{"formula": "RbH", "sg": "P6_3/mmc", "xc": "DFT-r2SCAN", "CBM effective mass [m0]": 0.48}
{"formula": "CdAl2SnSb4", "sg": "I-42m", "xc": "DFT-HSE06", "calculated VBM–CBM gap [eV]": 1.1}
{"formula": "Mg2CaCl6", "sg": "P-31m", "xc": "DFT (LDA)", "1/α at 30.4 nm (TDDFT) [nm]": 74.2, "1/α at 58.4 nm (TDDFT) [nm]": 14.2, "30.4 nm reflectivity calculated with time-dependent DFT [%]": 0.40, "58.4 nm reflectivity calculated with time-dependent DFT [%]": 6.6, "absorption length ratio L_abs(30.4 nm)/L_abs(58.4 nm)": 5.2}
{"formula": "Be2La2O5", "sg": "C2/c", "xc": "DFT-r2SCAN", "magnetization M [μB/atom]": 0.0}
{"formula": "K4PN3", "sg": "R3", "xc": "DFT-HSE06", "calculated Eg^dir [eV]": 2.13}
{"formula": "Mg2SrRaSe4", "sg": "Cm", "xc": "DFT-PBEsol", "E_form [eV per atom]": -1.6}
{"formula": "Li5H3", "sg": "P-3m1", "xc": "r2SCAN, from the optical spectrum", "conduction-electron plasma energy [eV]": 3.95}
{"formula": "Cd2TeSe", "sg": "P-4m2", "xc": "r2SCAN+rVV10", "mass per unit volume [g/cm3]": 5.70, "ΔE vs. competing phases [meV/atom]": 15, "cohesive energy [eV per atom]": 2.57}